Relaxed structures from a DFT study of N on C's site at the Si core of the Frank partial of vacancy type in SiC (P63mc)

They can include metastable forms and reference structures, such as a clean host or a free molecule. Learned potentials proposed many of the starting structures, and made any amorphous part.

The defect in the dipole's cell (C359NSi360, charge -1), relaxed in r2SCAN:
720
Lattice="15.9459 -19.0004 0.0069 16.0182 19.0004 0.1043 0 0 12.3107" pbc="T T T"
C 14.195 -6.487 0.045
C 21.253 -8.991 0.051
Si 24.796 -8.031 0.069
C 19.481 -6.546 0.063
C 24.792 -6.142 0.077
Si 15.98 -5.928 0.058
Si 21.231 -5.867 0.061
C 16.029 -4.059 0.087
C 21.265 -4.004 0.091
C 10.708 -3.708 0.06
Si 17.792 -3.434 0.087
Si 12.547 -3.335 0.09
C 17.865 -1.565 0.11
C 23.145 -1.446 0.079
Si 16.128 -0.932 0.128
Si 21.338 -0.901 0.102
C 16.11 0.931 0.148
C 21.239 0.913 0.139
Si 19.524 1.542 0.13
C 8.986 2.866 0.114
C 14.289 3.412 0.142
C 19.49 3.417 0.113
Si 10.731 3.748 0.143
Si 21.258 3.965 0.103
Si 16.032 4.056 0.126
C 10.687 5.609 0.108
Si 7.118 5.748 0.064
C 21.279 5.838 0.091
C 16.009 5.931 0.106
Si 12.458 6.378 0.108
Si 17.775 6.566 0.097
C 7.128 7.659 0.063
C 12.466 8.259 0.091
C 17.769 8.461 0.083
Si 10.659 8.688 0.083
Si 15.994 9.077 0.085
C 10.659 10.575 0.068
C 12.687 -1.509 0.166
Si 10.977 -0.868 0.22
Si 14.381 1.552 0.178
C 11.037 0.92 0.277
Si 9.219 1.024 0.389
Si 6.353 0.229 1.224
C 7.997 -3.319 1.407
Si 4.457 -2.308 1.425
C 4.493 -0.358 1.354
Si 0.791 0.323 1.448
C 16.787 -16.753 1.486
C 18.621 -14.199 1.525
C 13.239 -14.037 1.517
Si 15.033 -13.489 1.524
Si 20.407 -13.518 1.549
C 15.045 -11.569 1.547
C 9.733 -11.1 1.527
Si 13.287 -10.823 1.542
C 7.945 -8.39 1.506
Si 11.513 -8.148 1.541
C 6.164 -5.677 1.48
Si 7.97 -5.227 1.465
C 2.628 -2.903 1.457
C 6.349 2.287 1.48
Si 2.665 2.877 1.478
C 20.403 -11.586 1.574
Si 18.608 -10.996 1.562
C 18.598 -9.095 1.578
C 13.267 -8.929 1.556
C 23.924 -8.739 1.602
Si 16.828 -8.456 1.574
Si 22.119 -8.302 1.593
C 16.843 -6.567 1.595
C 22.121 -6.422 1.604
C 11.519 -6.265 1.555
Si 18.607 -5.935 1.602
Si 13.338 -5.831 1.585
Si 23.861 -5.714 1.605
C 18.645 -4.065 1.622
C 13.396 -3.982 1.625
N 23.82 -3.902 1.607
Si 15.181 -3.416 1.631
Si 20.388 -3.397 1.621
Si 9.816 -3.011 1.603
Si 25.491 -2.924 1.606
C 29.109 -2.933 1.596
C 20.478 -1.548 1.639
Si 24.199 -1.053 1.6
Si 18.722 -0.931 1.65
C 30.903 -0.306 1.577
C 25.295 0.451 1.564
Si 27.194 0.528 1.584
C 27.376 2.519 1.603
Si 29.189 3.024 1.603
Si 8.036 3.309 1.628
C 22.1 3.343 1.642
Si 23.886 3.781 1.611
C 8.029 5.222 1.615
C 23.937 5.639 1.615
C 18.642 5.928 1.637
Si 25.757 5.995 1.621
Si 9.777 6.101 1.64
Si 15.127 6.536 1.643
Si 20.422 6.494 1.629
C 9.796 7.988 1.625
Si 7.982 8.377 1.605
C 15.122 8.424 1.627
C 20.419 8.383 1.618
Si 23.995 8.715 1.618
Si 13.33 8.944 1.627
Si 18.659 9.071 1.619
C 13.319 10.844 1.611
C 18.642 10.973 1.607
Si 11.513 11.306 1.607
Si 22.203 11.409 1.604
Si 16.86 11.631 1.607
C 11.498 13.22 1.6
C 16.842 13.554 1.594
Si 13.222 14.094 1.597
Si 18.639 14.171 1.584
Si 14.974 16.758 1.58
C 15.272 -1.553 1.668
Si 13.546 -0.913 1.701
C 13.559 0.928 1.729
C 18.672 0.927 1.67
Si 22.192 1.476 1.685
Si 16.947 1.562 1.682
C 11.675 3.324 1.693
C 16.891 3.439 1.665
Si 13.408 3.992 1.678
Si 18.645 4.048 1.652
C 13.37 5.845 1.65
C 9.947 -1.179 1.789
Si 11.822 1.509 1.79
C 8.76 -0.07 2.038
C 7.281 -0.562 2.608
Si 7.179 -2.513 2.901
Si 3.566 0.304 2.928
C 14.048 -16.692 3.033
Si 15.874 -16.099 3.032
Si 8.847 -7.854 3.045
C 8.832 -5.952 3.021
Si 5.313 -4.951 3.012
C 5.345 -3.005 2.974
C 1.722 -0.325 2.974
C 3.588 2.237 3.007
Si 5.404 2.908 3.029
C 15.918 -14.172 3.058
Si 17.714 -13.556 3.068
Si 12.384 -13.299 3.06
C 17.72 -11.636 3.095
C 12.388 -11.382 3.077
Si 15.943 -10.969 3.09
Si 21.265 -10.883 3.12
Si 10.637 -10.573 3.068
C 15.936 -9.073 3.107
C 21.253 -8.991 3.126
C 10.601 -8.678 3.074
Si 14.177 -8.365 3.1
Si 19.471 -8.434 3.122
Si 24.796 -8.031 3.14
C 14.196 -6.487 3.122
C 19.481 -6.546 3.138
C 24.792 -6.142 3.132
Si 15.98 -5.928 3.136
Si 21.231 -5.867 3.148
Si 10.66 -5.573 3.094
Si 26.527 -5.256 3.143
C 21.265 -4.004 3.144
C 10.707 -3.708 3.138
C 26.465 -3.334 3.133
Si 28.162 -2.314 3.13
C 23.146 -1.446 3.134
C 28.082 -0.272 3.123
Si 29.966 0.354 3.122
Si 24.457 1.259 3.097
C 24.713 3.095 3.142
Si 26.545 3.318 3.146
C 5.385 4.873 3.08
Si 7.118 5.748 3.142
C 7.128 7.659 3.141
C 10.659 10.575 3.147
C 21.304 10.842 3.145
C 15.974 10.981 3.149
Si 14.176 11.555 3.148
Si 19.54 11.582 3.143
C 14.148 13.496 3.137
C 19.528 13.504 3.126
Si 15.93 14.188 3.131
C 15.904 16.116 3.118
Si 17.728 16.75 3.1
C 16.029 -4.059 3.164
Si 17.792 -3.434 3.165
Si 12.547 -3.335 3.168
Si 22.979 -3.304 3.163
C 17.865 -1.565 3.189
C 12.687 -1.51 3.243
Si 16.128 -0.932 3.206
Si 21.339 -0.901 3.176
C 16.111 0.931 3.225
C 21.241 0.913 3.216
Si 19.526 1.542 3.208
C 8.986 2.866 3.192
C 14.289 3.412 3.22
C 19.49 3.416 3.191
Si 10.731 3.748 3.221
Si 21.259 3.965 3.181
Si 16.032 4.056 3.203
C 26.609 5.248 3.159
C 10.687 5.609 3.186
C 21.28 5.838 3.168
C 16.009 5.931 3.183
Si 23.08 6.316 3.156
Si 12.458 6.379 3.186
Si 17.775 6.566 3.175
C 23.078 8.197 3.156
C 12.466 8.259 3.169
C 17.769 8.461 3.161
Si 10.659 8.688 3.163
Si 21.324 8.946 3.155
Si 15.994 9.077 3.162
Si 10.977 -0.868 3.298
Si 14.381 1.552 3.256
C 11.037 0.92 3.355
Si 9.218 1.024 3.466
Si 6.353 0.229 4.302
C 4.493 -0.358 4.431
Si 7.97 -5.227 4.542
C 7.997 -3.319 4.485
C 2.628 -2.903 4.535
Si 4.456 -2.308 4.503
Si 0.79 0.323 4.526
C 16.787 -16.753 4.564
C 18.621 -14.199 4.603
C 13.24 -14.036 4.595
Si 15.033 -13.489 4.601
Si 20.407 -13.517 4.626
C 15.046 -11.568 4.624
C 9.734 -11.1 4.605
Si 18.608 -10.996 4.64
Si 13.287 -10.822 4.619
C 13.267 -8.928 4.633
C 7.945 -8.39 4.584
Si 11.513 -8.148 4.619
C 11.519 -6.265 4.633
C 6.164 -5.677 4.558
C 25.294 0.461 4.641
C 6.349 2.286 4.558
Si 2.665 2.877 4.556
C 20.403 -11.586 4.651
C 18.599 -9.096 4.655
C 23.925 -8.739 4.678
Si 16.829 -8.456 4.652
Si 22.117 -8.304 4.672
C 16.844 -6.567 4.672
C 22.116 -6.437 4.681
Si 18.609 -5.935 4.681
Si 13.338 -5.831 4.663
Si 23.861 -5.708 4.688
C 18.65 -4.065 4.696
C 13.397 -3.982 4.703
C 23.844 -3.893 4.671
Si 15.181 -3.416 4.709
Si 20.399 -3.399 4.7
Si 9.816 -3.011 4.68
Si 25.485 -2.949 4.687
C 29.103 -2.933 4.67
C 15.272 -1.553 4.746
C 20.484 -1.548 4.715
Si 24.218 -1.065 4.679
Si 18.727 -0.932 4.728
C 30.902 -0.306 4.655
Si 27.192 0.527 4.663
C 18.673 0.927 4.747
C 27.377 2.521 4.68
Si 29.189 3.025 4.681
Si 8.036 3.309 4.706
C 22.1 3.344 4.72
C 16.891 3.439 4.742
Si 23.886 3.782 4.688
Si 18.645 4.048 4.73
C 8.029 5.221 4.692
C 23.938 5.639 4.692
C 13.37 5.844 4.727
C 18.642 5.928 4.715
Si 25.757 5.996 4.699
Si 9.777 6.1 4.718
Si 15.127 6.536 4.72
Si 20.422 6.494 4.707
C 9.797 7.986 4.703
Si 7.983 8.379 4.681
C 15.122 8.424 4.704
C 20.419 8.383 4.696
Si 23.995 8.715 4.695
Si 13.33 8.944 4.705
Si 18.659 9.071 4.697
C 13.318 10.845 4.689
C 18.642 10.973 4.685
Si 11.511 11.307 4.686
Si 22.203 11.409 4.682
Si 16.86 11.632 4.685
C 11.492 13.223 4.676
C 16.841 13.554 4.672
Si 13.217 14.095 4.674
Si 18.639 14.171 4.662
Si 14.971 16.758 4.656
Si 13.547 -0.913 4.779
C 13.559 0.928 4.807
Si 22.194 1.477 4.766
Si 16.948 1.561 4.759
C 11.675 3.324 4.77
Si 13.408 3.992 4.756
C 9.947 -1.179 4.867
Si 11.823 1.508 4.867
C 8.76 -0.07 5.116
C 7.281 -0.562 5.686
Si 7.179 -2.513 5.979
Si 3.565 0.304 6.006
C 14.049 -16.692 6.111
Si 15.874 -16.099 6.109
C 15.918 -14.172 6.136
Si 17.714 -13.556 6.146
Si 12.385 -13.298 6.138
Si 10.638 -10.573 6.146
Si 8.847 -7.854 6.122
C 8.832 -5.952 6.099
Si 5.313 -4.951 6.09
C 5.345 -3.005 6.051
C 1.722 -0.325 6.051
C 3.588 2.237 6.085
Si 5.404 2.908 6.106
C 17.72 -11.636 6.172
C 12.389 -11.381 6.155
Si 15.943 -10.969 6.168
Si 21.265 -10.884 6.198
C 15.937 -9.073 6.185
C 21.253 -8.996 6.205
C 10.601 -8.678 6.152
Si 14.178 -8.365 6.178
Si 19.472 -8.434 6.2
Si 24.8 -8.036 6.222
C 14.196 -6.487 6.2
C 19.48 -6.547 6.217
C 24.8 -6.165 6.22
Si 15.981 -5.928 6.214
Si 21.233 -5.863 6.224
Si 10.66 -5.573 6.171
Si 26.519 -5.251 6.224
C 16.032 -4.059 6.241
C 21.253 -4.002 6.233
C 10.708 -3.708 6.216
Si 17.796 -3.434 6.242
Si 12.548 -3.335 6.246
Si 22.987 -3.304 6.225
C 26.487 -3.327 6.22
Si 28.159 -2.317 6.213
C 23.149 -1.423 6.221
C 28.082 -0.271 6.202
Si 29.964 0.355 6.199
Si 24.456 1.261 6.169
C 24.713 3.098 6.22
Si 26.545 3.319 6.224
C 5.385 4.873 6.158
C 26.61 5.25 6.236
Si 7.118 5.749 6.219
C 21.279 5.838 6.246
Si 23.079 6.316 6.234
C 7.129 7.658 6.218
C 23.078 8.198 6.233
C 12.468 8.257 6.247
C 17.769 8.461 6.238
Si 10.661 8.686 6.24
Si 21.324 8.946 6.233
Si 15.994 9.077 6.24
C 10.663 10.568 6.224
C 21.304 10.842 6.223
C 15.974 10.982 6.226
Si 14.176 11.556 6.225
Si 19.54 11.582 6.221
C 14.145 13.496 6.214
C 19.528 13.504 6.204
Si 15.928 14.189 6.208
C 15.902 16.116 6.195
Si 17.727 16.75 6.177
C 17.868 -1.566 6.266
C 12.687 -1.51 6.321
Si 16.13 -0.933 6.284
Si 21.348 -0.899 6.256
C 16.111 0.931 6.303
C 21.239 0.917 6.295
Si 19.525 1.543 6.286
Si 14.382 1.551 6.333
C 8.986 2.866 6.269
C 14.289 3.412 6.297
C 19.489 3.418 6.269
Si 10.731 3.748 6.298
Si 21.258 3.966 6.258
Si 16.032 4.056 6.281
C 10.688 5.608 6.263
C 16.009 5.931 6.261
Si 12.459 6.377 6.263
Si 17.775 6.566 6.252
Si 10.977 -0.868 6.375
C 11.037 0.92 6.432
Si 9.219 1.024 6.544
Si 6.353 0.229 7.379
C 4.492 -0.358 7.509
C 16.787 -16.753 7.641
C 6.164 -5.677 7.636
Si 7.97 -5.227 7.62
C 7.997 -3.319 7.562
C 2.627 -2.903 7.612
Si 4.456 -2.308 7.581
Si 0.79 0.323 7.604
C 6.349 2.286 7.635
Si 2.664 2.877 7.634
C 18.621 -14.2 7.68
C 13.24 -14.035 7.673
Si 15.033 -13.488 7.679
Si 20.407 -13.518 7.704
C 15.046 -11.568 7.702
C 20.403 -11.587 7.729
C 9.734 -11.1 7.682
Si 18.608 -10.996 7.717
Si 13.287 -10.822 7.697
C 18.599 -9.096 7.733
C 13.267 -8.928 7.711
Si 16.829 -8.456 7.729
C 7.945 -8.39 7.662
Si 22.118 -8.304 7.749
Si 11.513 -8.148 7.697
C 11.52 -6.264 7.711
Si 13.339 -5.831 7.741
C 30.902 -0.306 7.733
C 25.293 0.464 7.718
Si 27.191 0.528 7.739
C 16.84 13.555 7.749
Si 18.638 14.171 7.74
Si 14.971 16.758 7.735
C 23.925 -8.744 7.758
C 16.844 -6.567 7.75
C 22.117 -6.438 7.759
Si 18.609 -5.935 7.758
Si 23.863 -5.705 7.76
C 18.647 -4.065 7.778
C 13.398 -3.982 7.78
C 23.842 -3.89 7.763
Si 15.183 -3.416 7.786
Si 20.396 -3.399 7.776
Si 9.816 -3.011 7.758
Si 25.485 -2.95 7.761
C 29.109 -2.932 7.751
C 15.273 -1.553 7.823
C 20.485 -1.547 7.794
Si 24.218 -1.065 7.754
Si 18.729 -0.932 7.805
C 18.672 0.927 7.825
Si 22.191 1.48 7.844
Si 16.948 1.561 7.837
C 27.377 2.522 7.758
Si 29.189 3.025 7.759
Si 8.036 3.309 7.783
C 11.675 3.324 7.848
C 22.099 3.347 7.798
C 16.891 3.439 7.82
Si 23.886 3.783 7.766
Si 13.408 3.991 7.833
Si 18.645 4.049 7.807
C 8.029 5.221 7.77
C 23.938 5.64 7.77
C 13.37 5.844 7.805
C 18.641 5.928 7.793
Si 25.757 5.996 7.776
Si 9.777 6.1 7.795
Si 15.128 6.536 7.798
Si 20.422 6.494 7.784
C 9.798 7.985 7.78
Si 7.984 8.377 7.76
C 15.123 8.424 7.782
C 20.419 8.383 7.774
Si 23.995 8.715 7.773
Si 13.331 8.944 7.782
Si 18.659 9.071 7.775
C 13.319 10.845 7.767
C 18.642 10.973 7.762
Si 11.511 11.307 7.762
Si 22.203 11.409 7.76
Si 16.86 11.632 7.762
C 11.493 13.222 7.755
Si 13.216 14.096 7.752
C 9.947 -1.179 7.945
Si 13.547 -0.914 7.856
C 13.559 0.928 7.884
Si 11.823 1.508 7.945
C 8.76 -0.069 8.194
C 7.28 -0.562 8.763
C 5.345 -3.005 9.129
Si 7.179 -2.513 9.056
C 1.722 -0.325 9.129
Si 3.565 0.304 9.083
C 14.048 -16.692 9.189
Si 15.874 -16.099 9.187
C 15.918 -14.172 9.213
Si 17.714 -13.556 9.223
Si 12.384 -13.298 9.215
C 12.388 -11.382 9.232
Si 15.943 -10.969 9.245
Si 10.638 -10.573 9.224
C 10.601 -8.678 9.23
Si 8.847 -7.854 9.2
C 8.832 -5.952 9.177
Si 10.66 -5.573 9.249
Si 5.313 -4.951 9.168
Si 24.454 1.262 9.242
C 3.588 2.237 9.163
Si 5.404 2.908 9.184
C 5.385 4.873 9.236
C 17.72 -11.636 9.25
Si 21.265 -10.884 9.276
C 15.937 -9.073 9.263
C 21.253 -8.996 9.283
Si 14.178 -8.365 9.256
Si 19.472 -8.434 9.277
Si 24.8 -8.036 9.298
C 14.196 -6.487 9.278
C 19.48 -6.547 9.295
C 24.8 -6.165 9.3
Si 15.981 -5.928 9.292
Si 21.233 -5.863 9.297
Si 26.519 -5.251 9.299
C 16.032 -4.059 9.321
C 21.253 -4.002 9.313
C 10.708 -3.708 9.293
Si 17.796 -3.434 9.321
Si 12.548 -3.335 9.323
Si 22.987 -3.304 9.302
C 26.487 -3.327 9.3
Si 28.158 -2.317 9.29
C 17.868 -1.565 9.344
C 23.148 -1.423 9.303
Si 21.347 -0.899 9.333
C 28.081 -0.271 9.279
Si 29.964 0.355 9.276
C 8.986 2.866 9.347
C 24.712 3.098 9.298
Si 26.544 3.318 9.301
C 19.489 3.418 9.346
Si 21.258 3.966 9.336
C 26.609 5.249 9.314
C 10.688 5.608 9.341
Si 7.118 5.749 9.297
C 21.279 5.838 9.324
C 16.009 5.931 9.339
Si 23.079 6.316 9.312
Si 12.459 6.377 9.341
Si 17.775 6.566 9.33
C 7.129 7.658 9.297
C 23.078 8.198 9.311
C 12.468 8.257 9.324
C 17.769 8.461 9.316
Si 10.661 8.686 9.317
Si 21.324 8.946 9.311
Si 15.994 9.077 9.318
C 10.663 10.568 9.301
C 21.304 10.842 9.3
C 15.974 10.982 9.304
Si 14.176 11.556 9.303
Si 19.54 11.582 9.298
C 14.146 13.496 9.293
C 19.528 13.504 9.281
Si 15.928 14.189 9.287
C 15.902 16.116 9.274
Si 17.727 16.75 9.256
C 12.687 -1.509 9.398
Si 16.13 -0.933 9.361
C 16.111 0.931 9.381
C 21.237 0.916 9.372
Si 19.524 1.544 9.363
Si 14.382 1.551 9.411
C 14.289 3.412 9.375
Si 10.731 3.748 9.376
Si 16.032 4.056 9.359
Si 10.977 -0.868 9.453
C 11.037 0.92 9.51
Si 9.219 1.024 9.622
Si 6.353 0.229 10.457
C 7.997 -3.319 10.64
C 4.493 -0.358 10.587
C 16.787 -16.753 10.719
C 7.945 -8.39 10.739
C 6.164 -5.677 10.713
Si 7.97 -5.227 10.698
C 2.628 -2.903 10.69
Si 4.456 -2.308 10.658
Si 0.79 0.323 10.681
C 6.349 2.286 10.713
Si 2.664 2.877 10.711
C 18.621 -14.199 10.758
C 13.239 -14.036 10.75
Si 15.033 -13.489 10.757
Si 20.407 -13.518 10.782
C 15.046 -11.568 10.779
C 20.403 -11.586 10.807
C 9.733 -11.1 10.76
Si 18.608 -10.996 10.795
Si 13.287 -10.822 10.775
C 18.599 -9.096 10.811
C 13.267 -8.929 10.789
C 23.925 -8.739 10.838
Si 16.829 -8.456 10.807
Si 22.117 -8.304 10.825
Si 11.513 -8.148 10.774
C 16.844 -6.567 10.828
C 22.116 -6.437 10.837
C 11.519 -6.265 10.788
Si 18.609 -5.935 10.835
Si 13.338 -5.831 10.818
Si 23.861 -5.708 10.832
Si 9.816 -3.011 10.835
Si 25.485 -2.948 10.835
C 29.103 -2.933 10.832
Si 24.217 -1.065 10.83
C 30.902 -0.306 10.811
C 25.291 0.462 10.796
Si 27.19 0.528 10.816
C 27.376 2.521 10.836
Si 29.189 3.024 10.836
Si 23.885 3.781 10.843
C 8.029 5.221 10.848
C 23.937 5.639 10.848
Si 7.983 8.379 10.838
C 13.318 10.845 10.844
C 18.642 10.973 10.84
Si 11.511 11.306 10.838
Si 22.203 11.409 10.837
Si 16.86 11.631 10.84
C 11.492 13.223 10.834
C 16.841 13.554 10.827
Si 13.217 14.095 10.83
Si 18.639 14.171 10.817
Si 14.971 16.758 10.814
C 18.65 -4.065 10.859
C 13.397 -3.982 10.858
C 23.843 -3.893 10.855
Si 15.181 -3.416 10.864
Si 20.399 -3.399 10.853
C 15.272 -1.553 10.901
C 20.484 -1.548 10.873
Si 13.546 -0.913 10.934
Si 18.726 -0.932 10.883
C 18.672 0.927 10.903
Si 22.189 1.477 10.919
Si 16.947 1.561 10.914
Si 8.036 3.309 10.861
C 11.675 3.324 10.926
C 22.099 3.345 10.876
C 16.891 3.439 10.898
Si 13.408 3.992 10.911
Si 18.645 4.049 10.885
C 13.37 5.844 10.884
C 18.641 5.928 10.871
Si 25.757 5.996 10.854
Si 9.777 6.1 10.873
Si 15.127 6.536 10.876
Si 20.422 6.494 10.862
C 9.797 7.986 10.858
C 15.122 8.424 10.86
C 20.419 8.383 10.851
Si 23.995 8.715 10.851
Si 13.33 8.944 10.859
Si 18.659 9.071 10.853
C 9.947 -1.179 11.022
C 13.559 0.928 10.962
Si 11.823 1.508 11.023
C 8.76 -0.069 11.271
C 7.281 -0.562 11.841
Si 7.179 -2.513 12.134
Si 5.313 -4.951 12.245
C 5.345 -3.005 12.207
C 1.722 -0.325 12.207
Si 3.566 0.304 12.161
C 3.588 2.237 12.24
C 14.048 -16.692 12.266
Si 15.874 -16.099 12.265
C 15.918 -14.172 12.291
Si 17.714 -13.556 12.301
Si 12.384 -13.299 12.293
C 17.72 -11.636 12.328
C 12.388 -11.382 12.31
Si 15.943 -10.969 12.323
Si 10.637 -10.573 12.301
C 15.936 -9.073 12.34
C 10.601 -8.678 12.307
Si 14.177 -8.365 12.333
Si 8.847 -7.854 12.278
C 8.832 -5.952 12.254
Si 10.66 -5.573 12.326
Si 24.454 1.259 12.322
Si 5.404 2.908 12.262
C 5.385 4.873 12.313
Si 17.728 16.75 12.333
Si 21.265 -10.883 12.354
Si 19.471 -8.434 12.355
Si 26.527 -5.256 12.38
Si 22.979 -3.304 12.364
C 26.465 -3.334 12.387
Si 28.161 -2.314 12.373
C 28.081 -0.272 12.357
Si 29.966 0.354 12.354
C 24.712 3.095 12.377
Si 26.544 3.317 12.378
C 26.609 5.248 12.392
Si 23.08 6.315 12.389
C 23.078 8.197 12.389
Si 21.324 8.946 12.388
C 21.304 10.842 12.378
C 15.974 10.981 12.382
Si 14.176 11.555 12.38
Si 19.54 11.582 12.376
C 14.148 13.496 12.37
C 19.528 13.504 12.359
Si 15.93 14.188 12.364
C 15.904 16.116 12.351
